θ-aluminum oxide (space group C2/m, No. 12), pair made of an O vacancy and Si replacing Al (V(O)–Si(Al)), charge 0, spin 1/2, on the Al site with 4 O at a mean 1.77 Å and the O site with 3 Al at a mean 1.79 Å, about C1 symmetry, nucleus: O with 4 Al at 1.79 to 2.01 Å, 2.01 Å from the atom with the most spin by DD-PBE0 on HSE06 geometries => isotropic ¹⁷O hyperfine coupling a -51.5 MHz, axial ¹⁷O hyperfine coupling b (A∥ = a + 2b) -5.40 MHz, quadrupole coupling eQVzz/h of ¹⁷O -1.22 MHz, net spin on the atom (in its Voronoi cell) 0.049 electrons
hafnia (space group Pca21, No. 29), pair made of Ti replacing Hf and F replacing O (Ti(Hf)–F(O)), charge +2, spin 1/2, on the O site with 3 Hf at a mean 2.10 Å, about C1 symmetry, nucleus: O with 3 Hf at 2.05 to 2.17 Å, 2.78 Å from the atom with the most spin by PBEsol on HSE06 geometries (remark: the electron may be partly the host's own) => isotropic ¹⁷O hyperfine coupling a -3.29 MHz, axial ¹⁷O hyperfine coupling b (A∥ = a + 2b) -7.27 MHz, quadrupole coupling eQVzz/h of ¹⁷O 0.82 MHz, net spin on the atom (in its Voronoi cell) 0.045 electrons